r2SCAN on HSE06 geometries gives C on O's site next to Nb on Hf's site in monoclinic HfO2 (P21/c) (charge -2, spin 1/2, on the O site with 4 Hf at a mean 2.20 Å, about C1 symmetry, nucleus: O with 3 Hf at 2.12 to 2.22 Å and 1 Nb at 2.22 Å, 2.22 Å from the atom with the most spin) a quadrupole coupling eQVzz/h of ¹⁷O of -0.96 MHz and a net spin on the atom (in its Voronoi cell) of 0.035 electrons.

PBEsol on HSE06 geometries gives F on the O site next to Al on the Si site in HfSiO₄ (hafnium(IV) silicate) (I4₁/amd) (charge -1, spin 1/2, about Cs symmetry, nucleus: O with 1 Si at 1.60 Å and 2 Hf at 2.18 to 2.19 Å, 2.18 Å from the atom with the most spin, mean of 2 alike) (remark: this charge is never the stable one; the sign means little, as η is near 1) a quadrupole coupling eQVzz/h of ¹⁷O of 2.41 MHz.